Within r2SCAN, Zr5NbRu4 in P4/mmm, #123 is found to have a nearest neighbours (Zr–Ru) of 2.81 Å and a nearest neighbours (Zr–Nb) of 2.98 Å.
Within r²SCAN+rVV10, Y4CoAt5 in C2/m, #12 is found to have a nearest neighbours (Y–Co) of 2.63 Å and a nearest neighbours (Y–At) of 3.19 Å.
Within r²SCAN+rVV10, CsTi5Te8 in C2/m, #12 is found to have a nearest neighbours (Ti–Te) of 2.74 Å and a nearest neighbours (Cs–Te) of 3.77 Å.
Within r2SCAN, Sc3Fe7Cu2 in R-3m, #166 is found to have a nearest neighbours (Fe–Fe) of 2.46 Å, a nearest neighbours (Fe–Cu) of 2.50 Å, a nearest neighbours (Sc–Fe) of 2.84 Å and a nearest neighbours (Sc–Cu) of 2.85 Å.
Within r2SCAN, Sc12ZrAl3 in P4/mmm, #123 is found to have a nearest neighbours (Sc–Sc) of 3.09 Å, a nearest neighbours (Sc–Al) of 3.12 Å and a nearest neighbours (Sc–Zr) of 3.17 Å.
Within r²SCAN+rVV10, C5H4INO in Pna2_1, #33 is found to have a nearest neighbours (H–O) of 1.02 Å, a nearest neighbours (C–H) of 1.08 Å, a nearest neighbours (C–N) of 1.32 Å, a nearest neighbours (C–O) of 1.33 Å and a nearest neighbours (C–I) of 2.11 Å.
Zr5Sn in P-62m was studied in r2SCAN, where its nearest neighbours (Zr–Zr) equals 3.07 Å and its nearest neighbours (Zr–Sn) equals 3.12 Å.
Within r²SCAN+rVV10, CsAmSe2 in R-3m, #166 is found to have a nearest neighbours (Am–Se) of 2.94 Å and a nearest neighbours (Cs–Se) of 3.60 Å.
Within r2SCAN, Mg3Ni2AuIn3 in P-62m, #189 is found to have a nearest neighbours (Mg–Au) of 2.69 Å, a nearest neighbours (Mg–Ni) of 2.72 Å and a nearest neighbours (Ni–In) of 2.84 Å.
Within r2SCAN, La5ZnGa2 in I4/mcm, #140 is found to have a nearest neighbours (Ga–Ga) of 2.56 Å, a nearest neighbours (La–Ga) of 3.21 Å and a nearest neighbours (La–Zn) of 3.30 Å.
Cs2NaVH6 in P-3m1, #164 was studied in r2SCAN, where its nearest neighbours (V–H) equals 1.82 Å, its nearest neighbours (Na–H) equals 2.29 Å and its nearest neighbours (Cs–H) equals 3.19 Å.
Within r2SCAN, Y3Ag2Al9 in Immm, #71 is found to have a nearest neighbours (Ag–Al) of 2.58 Å, a nearest neighbours (Al–Al) of 2.58 Å and a nearest neighbours (Y–Al) of 3.12 Å.
GeTe (germanium monotelluride) in Pmmn, #59 was studied in r²SCAN+rVV10, where its nearest neighbours (Ge–Te) equals 2.83 Å.
ZrPtSb in Pnma, #62 was studied in r2SCAN, where its nearest neighbours (Pt–Sb) equals 2.66 Å and its nearest neighbours (Zr–Pt) equals 2.90 Å.
Mg14ZnSi in Amm2, #38 was studied in r2SCAN, where its nearest neighbours (Mg–Si) equals 2.92 Å, its nearest neighbours (Mg–Zn) equals 2.92 Å and its nearest neighbours (Mg–Mg) equals 3.03 Å.
Within r²SCAN+U, SrCo3Pd4O12 in Im-3, #204 is found to have a nearest neighbours (Co–O) of 1.89 Å, a nearest neighbours (Pd–O) of 2.04 Å and a nearest neighbours (Sr–O) of 2.72 Å.
Within r²SCAN+rVV10, Cs2LiInSb2 in Ibam, #72 is found to have a nearest neighbours (In–Sb) of 2.91 Å, a nearest neighbours (Li–Sb) of 3.00 Å and a nearest neighbours (Cs–Sb) of 3.81 Å.
Within r2SCAN, cubic double perovskite barium holmium tantalate is found to have a nearest neighbours (Ta–O) of 1.99 Å, a nearest neighbours (Ho–O) of 2.22 Å and a nearest neighbours (Ba–O) of 2.99 Å.
Within r2SCAN, Ca3Pd8Bi in R3m, #160 is found to have a nearest neighbours (Pd–Pd) of 2.69 Å, a nearest neighbours (Pd–Bi) of 2.96 Å and a nearest neighbours (Ca–Pd) of 3.07 Å.
Cu2CoF6 in C2/m was studied in r²SCAN+U, where its nearest neighbours (Cu–F) equals 1.87 Å and its nearest neighbours (Co–F) equals 1.97 Å.
Within r2SCAN, Mg2In in Pmmn is found to have a nearest neighbours (Mg–In) of 2.93 Å.
K2Cu(SO4)2·6H2O in P2_1/c, #14 was studied in r²SCAN+U, where its nearest neighbours (H–O) equals 0.98 Å, its nearest neighbours (S–O) equals 1.47 Å, its nearest neighbours (Cu–O) equals 1.93 Å and its nearest neighbours (K–O) equals 2.77 Å.
Within r2SCAN, BaZn2In2 in I4/mmm, #139 is found to have a nearest neighbours (Zn–Zn) of 2.56 Å, a nearest neighbours (Zn–In) of 2.85 Å and a nearest neighbours (Ba–Zn) of 3.52 Å.
GaSb3Se6 in Cmc21 was studied in r²SCAN+rVV10, where its nearest neighbours (Ga–Se) equals 2.39 Å and its nearest neighbours (Sb–Se) equals 2.57 Å.